At the r2SCAN+rVV10 level, a Sb₂Te₃Zn₄(0 0 1) slab in P4̄m2 shows a surface energy of 0.49 J/m2.